r2SCAN+rVV10 gives AgBiTe2 in R-3m a density of 8.18 g/cm³, an energy above competing phases of 15 meV/atom, a cohesive energy of 2.87 eV/atom and a states at Fermi level of 0.04 per eV per atom. When AgBiTe2 (phase not stated) is measured, the density is 8.14 g/cm³ (X-ray density).
r2SCAN+U gives Rb2KCoF6 in Fm-3m (no spin) a density of 3.90 g/cm³.
r²SCAN gives β-Zn₂BaAs₂ in I4/mmm a density of 6.02 g/cm³, an energy above competing phases of 28 meV/atom, a cohesive energy of 2.96 eV/atom and a states at Fermi level of 0.01 per eV per atom.
r2SCAN+rVV10 gives WC-type ZrTe a density of 7.57 g/cm³, an energy above competing phases of -52 meV/atom, a cohesive energy of 5.32 eV/atom and a states at Fermi level of 0.12 per eV per atom.
r2SCAN+rVV10 gives Zr₂AgN₂I₂ in R-3m a density of 6.76 g/cm³, a cohesive energy of 5.10 eV/atom and a states at Fermi level of 0.493 per eV per atom.
r²SCAN gives WBi₆O₁₂ in R-3 a density of 9.19 g/cm³, an energy above competing phases of 12 meV/atom and a cohesive energy of 4.47 eV/atom.
r2SCAN+rVV10 gives ThPbTe in I4/mmm a density of 10.34 g/cm³, a cohesive energy of 5.03 eV/atom and a states at Fermi level of 0.253 per eV per atom.
r²SCAN gives PbNiLu in F-43m a density of 11.32 g/cm³, an energy above competing phases of -10 meV/atom, a cohesive energy of 4.38 eV/atom and a states at Fermi level of 1.02 per eV per atom.
r²SCAN predicts that NiSeS in P213 has a density of 5.59 g/cm³, an energy above competing phases of 18 meV/atom and a cohesive energy of 3.74 eV/atom.
r²SCAN predicts that PbTeO₃ in P4₁ has a density of 7.36 g/cm³, an energy above competing phases of -10 meV/atom and a cohesive energy of 3.94 eV/atom. Measurements on PbTeO3 (cubic) find a density of 7.51 g/cm³ (X-ray density).
r2SCAN+rVV10 predicts that Cd(NO3)Br in P1 has a density of 4.43 g/cm³, an energy above competing phases of 37 meV/atom and a cohesive energy of 3.39 eV/atom.
r2SCAN+rVV10 predicts that BaPb3Cl8 in I4/mmm has a density of 4.96 g/cm³, an energy above competing phases of 35 meV/atom and a cohesive energy of 3.66 eV/atom.
r²SCAN gives Ta₂BS₂ in P-3m1 a density of 8.47 g/cm³, a cohesive energy of 6.66 eV/atom and a states at Fermi level of 0.26 per eV per atom.
r2SCAN+rVV10 gives BaNaHI in P4/nmm a density of 3.32 g/cm³, a cohesive energy of 2.80 eV/atom and a states at Fermi level of 0.182 per eV per atom.
vdW-DF3-opt2 gives ScOBr in Pmmn a density of 3.88 g/cm³ and an energy above competing phases of -33 meV/atom.
r²SCAN gives Cd₂Pd₂Mg in I4/mmm a density of 8.87 g/cm³, an energy above competing phases of 21 meV/atom, a cohesive energy of 2.88 eV/atom and a states at Fermi level of 0.36 per eV per atom.